Simulation summary

monoclinic GeSiCSn [No. 6], neutral Sn vacancy defect (site 1 of 2), 32-atom supercell, elemental reference states by PET-OMat-S (machine-learned potential) → formation energy -0.04 eV
tetragonal TiCu2Sb [No. 123], neutral Ti vacancy defect, 32-atom supercell, elemental reference states by r2SCAN → formation energy 1.40 eV
CsO4Br [I41/amd], neutral Br vacancy, 24-atom cell, from the pure elements by PBEsol (remark: doubtful: the cell isn't fully relaxed) → formation energy 0.66 eV
rhombohedral Mn2Cr3AlS8 [No. 166], neutral Al-on-Mn antisite, 28-atom supercell, elemental reference states by SevenNet-l3i5 (machine-learned potential) → formation energy -1.02 eV
hexagonal Y8Te [No. 189], neutral Te self-interstitial, 27-atom supercell, Y-rich conditions by HSE06 (remark: doubtful: it includes the strain energy of another functional's geometry) → formation energy 2.37 eV
orthorhombic LaTa3O9 [No. 62], neutral O vacancy defect (site 4 of 6), 52-atom supercell, elemental reference states by SevenNet-l3i5 (machine-learned potential) → formation energy 4.90 eV
hexagonal LaNi4Au [No. 187], neutral Ni vacancy defect (8-fold site), 36-atom supercell, elemental reference states by PBEsol → formation energy 1.34 eV
PtAu3 [C2/m], neutral Pt vacancy, 32-atom cell, Pt-rich by PET-OMat-S (machine-learned potential) → formation energy 0.42 eV
Ba2SrCa [P4mm], neutral Ba-on-Ca antisite, 32-atom cell, from the pure elements by HSE06 (remark: doubtful: it includes the strain energy of another functional's geometry) → formation energy 0.15 eV
tetragonal SrMgAl3 [No. 119], neutral Sr vacancy defect, 45-atom supercell, elemental reference states by HSE06 (remark: doubtful: it includes the strain energy of another functional's geometry) → formation energy 3.09 eV
orthorhombic ZrPdSi [No. 62], neutral Si vacancy defect, 24-atom supercell, elemental reference states by PBEsol → formation energy 3.65 eV
orthorhombic Ga7AsSb6 [No. 44], neutral As-on-Sb antisite (site 2 of 3), 28-atom supercell, elemental reference states by PET-OMAD-S (machine-learned potential) → formation energy -0.25 eV